Calculated properties

Within r²SCAN, B at the Σ5 (001) twist boundary in body-centred cubic W (lowest-energy interstitial site, one solute atom per 1.00 nm²) (remark: this method missed its lab check) is found to have a segregation energy from an interstitial site in bulk W (negative if bound) of -4.51 eV. Ge(100)-(2×1) + 1 Cl per dimer atom + 18.8 O/nm² (lateral cell area of 1.28 nm²) was studied in r2SCAN+rVV10 (remark: a rebuilt layer, which a real surface needn't reach; from a provisional projection), where its mean ICOHP of the intact back bonds to Ge before the modification (surface Ge bonded to 2 O of the added atoms) equals -5.14 eV and its mean ICOHP of the intact back bonds to Ge after the modification (surface Ge bonded to 2 O of the added atoms) equals -5.38 eV. Within RPBE on rescaled rev-vdW-DF2 geometries, TiSi(210) (Si/Ti termination) with one Ti atom 3.1 Å below the surface replaced by Si (setting with a > c > b, off-site relaxation of Si) (remark: the same calculation in rev-vdW-DF2 missed its lab check on pure metals; a host atom moved far off its site) is found to have a substitution energy (Si taken from solid Si, Ti returned to solid Ti) of 3.18 eV and a segregation energy (from the like site 5.1 Å deep, negative if this site is favored) of -0.63 eV. The Zr(Al) defect in AlN (charge -1, spin 1, about C3v symmetry, nucleus: Al with 4 N at 1.85 to 1.92 Å, 3.35 Å from the atom with the most spin, mean of 3 alike) was studied in PBEsol on HSE06 geometries (remark: the isotropic part lacks core polarization), where its isotropic ²⁷Al hyperfine coupling a equals 4.67 MHz and its axial ²⁷Al hyperfine coupling b (A∥ = a + 2b) equals 0.26 MHz. Within HSE06 on r2SCAN geometries, C-substituted AlSb (F-43m, 3.12% C occupancy on the Al site, 5.4×10²⁰ cm⁻³) (periodic doping, neutral charge state, lattice vectors held at pristine r2SCAN+rVV10 values, SOC off) (remark: not checked against measurements) is found to have a shift on doping of the lowest level into which the conduction band edge splits (majority spin) of -0.028 eV, a spectral weight of the lowest level into which the conduction band edge splits (majority spin) of 78 %, a shift on doping of the second-lowest level into which the conduction band edge splits (majority spin) of 0.163 eV and a spectral weight of the second-lowest level into which the conduction band edge splits (majority spin) of 15 %. Within PBEsol ΔSCF on HSE06 geometries, a Si atom (bonded to 1 H at 1.47 Å, 1 N at 1.71 Å and 2 Si at 2.33 to 2.35 Å; bonded to the added H; 1.2 Å into the Si from the interface) at interstitial H (charge 0; spin moment 1 μB; at the interface) in a stack of Si4O5N2/Si(001) interface (remark: atoms' shifts narrowly missed their lab check; one small model of the interface; atoms move off their sites; the frozen core made Si's shifts 12% too large in test molecules) is found to have an initial-state part of the Si 2p shift (relative to the mean line inside the Si without the defect) of -0.13 eV and a final-state (screening) part of the Si 2p shift (relative to the mean line inside the Si without the defect) of 0.51 eV. The band of the In-O stretch of O bonded to In and Mo (2 modes per cell) at the reacting site after the step MoO2Cl2 → MoO2Cl* + Cl* on adsorbate-free bixbyite-structure In2O3(111) (lateral cell size 1.8 nm²) was studied in GGA-PBEsol (remark: not checked against measurements; other bonds also changed, which the equation doesn't show; the product may have lower forms; less sure, as it couples to atoms that were held; rough, from few k-points), where its infrared intensity (per cell, summed over both in-plane directions) equals 27 km/mol. Within optB88-vdW//rev-vdW-DF2, H2O* → OH* + H* on Ru(0001) already carrying 6.9 × 10¹⁴ Cl adatoms/cm² (simulation cell of 1.02 nm² in the surface plane) (remark: the same calculation in rev-vdW-DF2 missed its lab check on clean surfaces' barriers) is found to have an activation barrier from the adsorbed reactant of 1.39 eV, a reverse activation barrier from the separately adsorbed products of 0.72 eV, an energy of the transition state relative to the gas-phase reactant of 0.62 eV and an energy of the transition state less that on the clean surface, both relative to the gas of 0.39 eV. Within r²SCAN, the (Au(Si) + N(Si)) complex in Si (total magnetic moment 2 μB for q = 0 and 1 μB for q = -1) (remark: the spin is unsure; this method missed its lab check) is found to have a transition level above valence band (0/-1) of 0.54 eV and a transition level below conduction band (0/-1) of 0.23 eV. Within rev-vdW-DF2, SiF4 adsorbed on Si-terminated RhSi(011) (MnP type, axes b < a < c) carrying 15.2 preadsorbed Si per nm² (simulation cell of 1.58 nm² in the surface plane) (remark: this method missed its lab check on clean surfaces) is found to have an adsorption energy (negative if bound) of -0.25 eV and a change in adsorption energy from the clean surface (positive if weaker) of -0.01 eV. chlorine substituting for oxygen in amorphous indium gallium zinc oxide (In:Ga:Zn = 2:1:1) (at the oxygen site whose three bonds to indium measured 2.02, 2.06 and 2.12 Å before defect formation) was studied in HSE06 (relaxed in HSE06) (remark: a learned potential made the glass; not checked against measurements; one site in one model; one of its charges may have a lower form; the ion has left its site, so it's more like an interstitial near a neutral vacancy), where its transition level below conduction band (+1/-1) equals -0.42 eV. The (Ti(Zr) + F(i)) complex in monoclinic ZrO2 (charge -2, spin 1/2, about C1 symmetry, nucleus: O with 1 Ti at 1.97 Å and 2 Zr at 2.06 to 2.10 Å, 1.97 Å from the atom with the most spin) was studied in DD-PBE0 on HSE06 geometries, where its isotropic ¹⁷O hyperfine coupling a equals 3.51 MHz, its axial ¹⁷O hyperfine coupling b (A∥ = a + 2b) equals -0.44 MHz, its quadrupole coupling eQVzz/h of ¹⁷O equals -1.14 MHz and its net spin on the atom (in its Voronoi cell) equals -0.003 electrons. a single Cu adatom on V(110) was studied in transition-state theory on r2SCAN+rVV10 with PBEsol's prefactor (remark: this method missed its lab check on barriers; the slab's magnetism may be an artefact), where its rate per path of hopping in the easiest direction (25 °C) equals 8.2e+08 s⁻¹, its rate per path of hopping in the easiest direction (100 °C) equals 3.8e+09 s⁻¹, its rate per path of hopping in the easiest direction (250 °C) equals 2.1e+10 s⁻¹ and its rate per path of hopping in the easiest direction (400 °C) equals 5.5e+10 s⁻¹. gaseous CoF2(NH2) (name: amidodifluorocobalt) was studied in G0W0@ωB97X-D3(BJ)//ωB97X-D3(BJ) (remark: not checked against measurements), where its binding energy of occupied level 13 (counted from the highest, with levels of like energy grouped) equals 14.9 eV, its binding energy of occupied level 14 (counted from the highest, with levels of like energy grouped) equals 15.2 eV, its binding energy of occupied level 15 (counted from the highest, with levels of like energy grouped) equals 15.5 eV, its binding energy of occupied level 16 (counted from the highest, with levels of like energy grouped) equals 15.7 eV, its binding energy of occupied level 17 (counted from the highest, with levels of like energy grouped) equals 16.5 eV and its binding energy of occupied level 18 (counted from the highest, with levels of like energy grouped) equals 16.7 eV. Within r²SCAN, interstitial H close to the interface of HfO2 on the In-terminated (001) surface of InAs (4.7 Å into the amorphous HfO2 from interface 2, the lower cation-terminated (001) face of InAs against HfO2, bonded to 1 O at charge +1, bonded to 2 Hf at charge -1) (remark: one site in one model; shallow levels aren't counted) is found to have a stable charge across the gap of InAs of 1 e. Within HSE, interstitial Co in cubic Sc2O3 (Ia-3) (with the pure elements as reservoirs) (remark: a lower state may be missing; a hybrid suits this metal reservoir poorly; not checked against measurements) is found to have a formation energy with Fermi level at valence band top (charge -2) of 15.32 eV. Within r2SCAN molecular dynamics, one impact of a neutral 25 eV Ar atom on α-cristobalite SiO2(101) with 4.9 single silanols per nm² (incident along the normal, aimed at a point 0.1 Å from the highest Si atom, on a line that passes 0.87 Å from O at the top and 1.68 Å from H 0.1 Å above the top, slab at 0 K, depths below the host's highest atom, negative above it) (remark: the total energy wasn't well conserved; one trajectory, not a mean) is found to have a gain in potential energy (at 1.2 fs) of 0.00 eV, a gain in potential energy (at 7.1 fs) of 0.16 eV, a gain in potential energy (at 13 fs) of 1.57 eV, a gain in potential energy (at 20.4 fs) of 6.62 eV, a gain in potential energy (at 28.4 fs) of 4.40 eV and a gain in potential energy (at 39.4 fs) of 10.54 eV. Within r2SCAN+rVV10 + harmonic transition-state theory on rescaled r2SCAN geometries and vibrations, Br hopping between interstitial positions in Ni2Al3 (P-3m1) (resting configuration: Br substituting for Ni, displaced Ni atom pushed off its site, minimum-diffusivity direction [001]) (remark: not checked against measurements; the lowest interstitial has a host atom off its site, which may take a high barrier to reach; one saddle of the network is mostly a move of host atoms, with an assumed prefactor; most of the impurity would be trapped at vacancies, so a measured diffusivity would be lower; reaching this path from the most stable site may cost more) is found to have a log10 of the diffusivity in m²/s (100 °C) of -44.2, a log10 of the diffusivity in m²/s (400 °C) of -27.1, a log10 of the diffusivity in m²/s (800 °C) of -19.2, an activation energy of diffusion (Arrhenius slope at 400 °C) of 2.84 eV and a log10 of the diffusion prefactor D0 in m²/s (400 °C) of -5.9. Within r2SCAN ΔSCF on r2SCAN+rVV10 geometries, a C atom (bonded to 2 H, O and C; C-O 1.44 Å, C-C 1.51 Å; one of 2 alike) of intact adsorbed Si(OEt)4 on 0.5 ML O(3-fold hollow)/Mo(110)-(2×1) (adsorbed at an areal density of 0.89/nm²) (remark: its lab check passed, but had no case like this; at best metastable, as a reacted form is lower; the hole is probably overscreened in this small cell) is found to have a core-level C 1s binding energy (from the Fermi level, calibrated to one measured line) of 286.85 eV. the reaction hfac* → CF2C(O)CHC(CF3)O* + F* on Al/Cu-terminated θ-CuAl2(101) (hfac: hexafluoroacetylacetonate) was studied in optB88-vdW//rev-vdW-DF2 (remark: not checked against measurements; the surface itself rearranges), where its reaction energy (each species adsorbed separately) equals -1.32 eV. The band of the Hf-F stretch of F bonded to Hf and Mo (one mode per cell) at the reacting site after the step O-MoF5* + H2O → O-MoF4(OH)* + HF (earlier: MoF6 binds at O-H and loses F as HF) on hydroxylated monoclinic HfO2(-111), with 2.3 terminal OH and 2.3 bridging OH per nm² (1.3 nm² cell) was studied in r2SCAN+rVV10 (remark: such values missed their lab check in r2SCAN+rVV10; other bonds also changed, which the equation doesn't show; the product may have lower forms; less sure, as it couples to atoms that were held), where its harmonic wavenumber equals 443 cm-1 and its harmonic wavenumber with D in place of H equals 443 cm-1. The (Va(O) + H(i)) complex in ZrSiO4 (I41/amd) (charge -3, atom: Si with 3 O at 1.74 to 1.77 Å and 1 H at 1.76 Å, 1.3 Å from the defect) was studied in HSE06 ΔSCF on r2SCAN geometries (remark: such values missed their lab check; the frozen core may make Si's shifts 10 to 20% too large), where its core-level Si 2p binding-energy shift (relative to the perfect crystal) equals -2.93 eV. Within LAK on r2SCAN geometries, an O atom (bonded to 2 Ga and 1 Zn at 1.83 to 2.07 Å) in amorphous In-Ga-Zn-O (In:Ga:Zn = 1:3:6) (sample 6, generated by quenching, no defect introduced) (remark: such values missed their lab check; a learned potential made the glass) is found to have a quadrupole coupling C_Q of ¹⁷O of 5.46 MHz. The Tc(Ge) defect in rutile GeO2 (P42/mnm) (charge +2, spin 1/2, about D2h symmetry, nucleus: O with 1 Tc at 1.88 Å and 2 Ge at 1.92 to 1.99 Å, 1.88 Å from the atom with the most spin, mean of 4 alike) was studied in r2SCAN on HSE06 geometries (remark: in a test radical the isotropic part was over 25% off the all-electron value), where its isotropic ¹⁷O hyperfine coupling a equals -1.80 MHz and its axial ¹⁷O hyperfine coupling b (A∥ = a + 2b) equals -6.01 MHz.